Computed values

Crystal	Space group	Case	measured	Functional	Remark	Surface energy [J/m²]
Ni2Pd4Si3(010) surface	Amm2	10.6 Å thick film	-	PBEsol	-	2.14
In3P2As(11-20) surface	P3m1	4.3 Å thick film	-	PBE+D3(BJ)	doubtful: it includes the strain energy of another functional's geometry	0.66
RuTaO4(100) surface	Cmmm	12.8 Å thick film	-	LDA	-	1.59
Sn2MgBr6(10-10) surface	P-31m	18.5 Å thick film	-	PBEsol	-	0.17
Zn2CaAs2(10-11) surface	P-3m1	9.7 Å thick film	-	r2SCAN+rVV10	doubtful: it includes the strain energy of another functional's geometry	1.00
Cu5Al	C2/m	(100) surface, 19.0 Å film	-	PBE	-	1.35
wurtzite gallium arsenide(10-10) surface	-	13.9 Å thick film	GaAs (F-43m): surface energy = 0.76 J/m² (single crystal, (110) face, double cantilever beam)	PBEsol	-	0.59
CoNiGeSi	Pmn21	(010) surface, 10.6 Å film	-	PBE	-	2.04